DFT results

Compound & Space group & System & Functional & Remark & Surface energy σ [J/m^2] & lab value \\
\hline
Zn2CaSb2(10-11) surface & P-3m1 & 6.9 Å film & DFT (r2SCAN) & doubtful: it includes the strain energy of another functional's geometry & 0.35 & - \\
B1 ScS(001) surface & - & 15.4 Å film & DFT-PBEsol & - & 0.59 & - \\
ordered ZnS0.75Se0.25(11-20) surface & P3m1 & 9.5 Å film & DFT (LDA) & - & 0.54 & - \\
Sn2Cr(0001) surface & P6_422 & 7.4 Å film & DFT (LDA) & doubtful: it includes the strain energy of another functional's geometry & 0.75 & - \\
ZnGaInO4(11-20) surface & R3m & 6.6 Å film & DFT (LDA) & - & 1.29 & - \\
Al2AsBi(11-20) surface & R3m & 8.4 Å film & PBE+D3 & doubtful: it includes the strain energy of another functional's geometry & 0.59 & - \\
MnP-type NiGe(001) surface & - & 11.5 Å film & PET-OMat-S (machine-learned potential) & - & 1.24 & - \\
BaLaBi & Imm2 & (010) surface, 5.2 Å film & PET-OMAD-S (machine-learned potential) & - & 0.34 & - \\
Cd3ZnSe2Te2 & Cm & (010) surface, 8.9 Å film & PET-OMat-S (machine-learned potential) & - & 0.19 & - \\
PtAu2Cu9 & P-3m1 & (0001) surface, 19.2 Å film & PET-MAD-S 1.6 (machine-learned potential) & - & 1.38 & - \\
Ni2FeMn(100) surface & I-4m2 & 3.6 Å film & DFT-PBE & - & 1.94 & - \\
RuMo(11-20) surface & P-6m2 & 8.3 Å film & DFT-PBE & - & 2.56 & - \\
C40 VSi2(0001) surface & P6_222 & 8.4 Å film & DFT (r2SCAN) & doubtful: it includes the strain energy of another functional's geometry & 2.08 & - \\
CdGePAs(11-20) surface & R3m & 10.2 Å film & DFT-PBEsol & - & 0.31 & - \\
TiO2 & P6222 & (10-11) surface, 7.8 Å film & PBEsol+U & - & 0.24 & TiO2 (rutile, P42/mnm): mean surface energy 2.2 J/m² (anhydrous surface) \\
B4N3P(010) surface & Cm & 6.8 Å film & LAK & doubtful: it includes the strain energy of another functional's geometry & 0.95 & - \\